- Ti6GeSb (space group C2/m), 2 + 2 superlattice: OFR2 electronic density of states near the Fermi level (within about 0.4 eV) 1.002 states/eV per atom
- ScInSe2 (space group R3m): PET-OMat-S (machine-learned potential) G_VRH 21.19 GPa, Young's modulus (Voigt–Reuss–Hill average) 54.18 GPa, elastic constant C11 68.05 GPa, elastic constant C12 23.89 GPa, elastic constant C13 25.23 GPa, elastic constant C33 84.48 GPa
- CsGdSeS (space group P2/c), 2 + 2 superlattice: DFT (PBEsol) mean atomic volume 30 Å^3/atom
- Gd4BiSbO4 (space group P4/mmm), 1 + 1 superlattice: HSE06 hybrid DFT computed energy band gap 0.0 eV
- Y3ZrIr4 (space group P4/mmm): DFT (PBEsol) mean atomic volume 19 Å^3/atom
- BaLa2Fe (space group R3m): vdW-DF3-opt1 electronic density of states near the Fermi level (within about 0.4 eV) 1.346 states/eV per atom
- CuSF (space group C2/m): rVV10 electronic density of states near the Fermi level (within about 0.4 eV) 0.548 states/eV per atom
- Ba2Pt2InSnGe4 (space group P4mm), 2 + 2 superlattice: r2SCAN meta-GGA formation energy per atom -0.7 eV per atom
- Sc4RuCuAgGa (space group R3m), 1 + 1 superlattice: r2SCAN meta-GGA mean atomic volume 18 Å^3/atom
- Ba2Mg4Au2ZnCd (space group P4mm), 1 + 1 superlattice: DFT-LDA (remark: doubtful: it includes the strain energy of another functional's geometry) formation energy per atom -0.4 eV per atom
- K2Au4AsP (space group I-4), 1 + 1 superlattice: r2SCAN meta-GGA ρ_calc 6.446 g/cc, avg. NN distance rNN 2.652 Å, lattice constant a 5.752 Å, c-axis lattice parameter 15.14 Å, average distance between P and its 4 nearest neighbours 2.322 Å, average distance between As and its 4 nearest neighbours 2.449 Å
- Sr3Pb3Sn2O2 (space group R-3m), 1 + 1 superlattice: DFT-LDA computed energy band gap 0.0 eV